We ran HISS on an As-vacancy defect close to the HfO2-on-InAs(001) interface (InAs termination: In) (site 1.9 Å inside InAs from interface 1, where the upper (001) face of InAs, terminated by cations, meets HfO2, with 4 In nearest neighbours) (remark: one site in one model; not converged with the cell's size; the same calculation in HSE06 missed its lab check) and found that its U_eff = E(q+1) + E(q−1) − 2E(q) at q = +2 is -0.26 eV and its U_eff = E(q+1) + E(q−1) − 2E(q) at q = +1 is 0.75 eV.
When RhO adsorbed on the Rh (100) facet is calculated with rev-vdW-DF2, the net Bader charge of the adsorbate is -0.50 e, the work-function difference between the surface with and without the adsorbate, one adsorbate per 1.16 nm² is -0.16 eV and the highest harmonic wavenumber of the adsorbate is 490 cm-1.
When the reaction Mo(Cp)* → Mo(cyclo[CCHCHCHCH])* + H* on Si-terminated Mo5Si3(110) is calculated with harmonic transition-state theory on rev-vdW-DF2 (remark: this method missed its lab check on barriers), the log10 k_fwd (s⁻¹) at 200 °C is -1.6, the log10 k_fwd (s⁻¹) at 300 °C is 0.8, the log10 k_fwd (s⁻¹) at 400 °C is 2.5 and the log10 kb (s⁻¹ per site, unit coverages) at 300 °C is 5.4.
When palladium in an interstitial position in Ga3AlP4 (#215) (atomically ordered alloy) is calculated with G0W0@r²SCAN + r²SCAN relaxation energies (remark: not converged with the cell's size; a lower state may be missing; less sure for a partly filled d or f shell; a charge may not be stable; not checked against measurements), the charge-state transition level (+/0) referenced to the VBM is 0.02 eV.
When the reaction Al-O + HF → Al-F + H-O of one molecule with one Al-O bond in LaAlO3 with an amorphous structure (at one 1.78 Å bond between the attacked Al (bonded to 4 O) and the leaving O (bonded to 3 Al and 1 La, at 91°, 92° and 175° to the bond), selected for its low transition state) is calculated with PBE0-D3(BJ) on r²SCAN+rVV10 geometries (remark: a learned potential made the glass), the calculated zone-center band gap of the bare supercell before adding the molecule is 6.04 eV.
When the Ga_As substitutional defect near the Al2O3/In0.5Ga0.5As(001) interface (cation-terminated In0.5Ga0.5As face) (4.7 Å in from the Al2O3-covered, cation-terminated bottom (001) surface of In0.5Ga0.5As, interface 2, site coordinated to 2 Ga and 2 In) is calculated with HSE (remark: one site in one model; this method missed its lab check), the A_iso(115In) of the atom with the highest spin population, q = -1 is 1040.9 MHz.
We ran HSE on a pair made of hafnium on the aluminum site and oxygen on the nitrogen site in wurtzite AlN (charge +1, spin 1/2, about C1 symmetry, nucleus: Hf with 3 N at 1.99 to 2.10 Å and 1 O at 2.13 Å, part of the defect and with the most spin) (remark: hardly checked against measurements for such a metal; the orbital term is left out, and may be large; the isotropic part lacks core polarization) and found that its principal component of A(¹⁷⁷Hf) with the smallest absolute value is 154 MHz, its intermediate-magnitude principal value of the ¹⁷⁷Hf hyperfine tensor is 164 MHz and its ¹⁷⁷Hf principal hyperfine coupling constant (largest in magnitude) is 239 MHz.
We ran ωB97X-D3(BJ) on the transition state of the gas-phase protolysis Rh(hfac)(CO)2 + HCl → RhCl(CO)2 + Hhfac (singlet path; Hhfac: hexafluoroacetylacetone (enol), hfac: hexafluoroacetylacetonate) and found that its d(H–O) of the forming bond is 1.71 Å and its H–O Mayer bond order (forming bond) is 0.07.
We ran r²SCAN+rVV10 on the band of the C-C stretch of CH3 bonded to C (mixed with the N-C stretch of CH3 bonded to N; the higher in wavenumber of 2 such; 2 modes per cell) at the reacting site after the step N-H* + Hf(NEtMe)4 → N-Hf(NEtMe)3* + HNEtMe on α-cristobalite SiO2(101) with 4.9 NH2 per nm² (1.6 nm² cell) (remark: such values missed their lab check in r2SCAN+rVV10; one of several forms of this termination; the product may have lower forms) and found that its ω_harm (lowest mode of the band) is 1007 cm-1, its highest harmonic normal-mode frequency within the band is 1041 cm-1, its vibrational wavenumber (harmonic, probing field normal to the surface) is 1033 cm-1 and its harmonic frequency for in-plane polarization is 1020 cm-1.
When the etch step CF3I(g) → CF3 (on 1 O) + I (on 1 Ge) (CF3I breaking its C-I bond) on bare (110) surface of rutile GeO2 (computational cell spanning 1.07 nm² in the surface plane) is calculated with HSE06-D3(BJ)//r²SCAN+rVV10 (remark: sensitive to the slab's thickness), the calculated thin-slab energy gap before the reaction step, taking surface states into account is 3.49 eV, the vacuum-referenced highest occupied eigenvalue of the slab prior to the step is -9.18 eV, the E_LUMO − E_vac of the slab before reaction is -5.68 eV, the calculated thin-slab bandgap (transition state, surface states included) is 2.14 eV and the calculated E_gap (thin slab, incl. surface states, products adsorbed) is 1.90 eV.
We ran optB88-vdW//rev-vdW-DF2 on CH3I(a) → CH3(a) + I(a) on the Pt(111) facet (remark: not checked against measurements) and found that its surface reaction energy ΔE, each adsorbate in its own cell is -1.20 eV.
When a 2-atom Ta cluster on monolayer MoSe2 (unreacted with the surface) is calculated with GGA-PBEsol (remark: the same calculation in r2SCAN+rVV10 missed its lab check; rests on an intact structure that is metastable against reacting with the surface; the flat form isn't level), the energy difference between heaped or upright and flat-lying structures (former minus latter) is 1.32 eV.